r2SCAN meta-GGA gives PuF4 [Fmm2] a ρ$_{calc}$ of 7.91 g/cm³, an energy above the lowest-energy combination of other phases of -143 meV/atom and a cohesive energy per atom of 5.24 eV per atom. In experiments on PuF4 (monoclinic, C2/c), the density is 7.1 g/cm³ (298 K).
DFT (PBE) gives Hf$_{4}$Os$_{7}$Si$_{6}$ [Im$\bar{3}$m] an E$_{f}$ of -0.6 eV per atom.
HSE06 hybrid DFT gives BaMn$_{2}$N$_{2}$ [I4/mmm] an E$_{f}$ of -0.5 eV per atom.
r2SCAN meta-GGA gives MgNi$_{4}$In [F$\bar{4}$3m] an E$_{f}$ of -0.1 eV per atom.
r²SCAN, on the structure from r²SCANh, of the electrons alone, at long wavelengths predicts that Ag$_{5}$Cu$_{3}$S$_{4}$ [C2/m] has a refractive index n (r2SCAN) of 2.831 and a birefringence Δn (r2SCAN) of 0.282.
r2SCAN meta-GGA predicts that Ba$_{2}$SrTi$_{3}$O$_{9}$ [Cmc2$_{1}$] has an E$_{f}$ of -3.4 eV per atom.
r²SCAN+rVV10 predicts that Na$_{2}$TeI$_{6}$ [R$\bar{3}$] has a ρ$_{calc}$ of 4.51 g/cm³, an energy above the lowest-energy combination of other phases of -5 meV/atom and a cohesive energy per atom of 2.23 eV per atom.
r2SCAN meta-GGA predicts that Li$_{10}$Ti$_{3}$Si$_{2}$O$_{15}$ [Cc] has an E$_{f}$ of -2.8 eV per atom.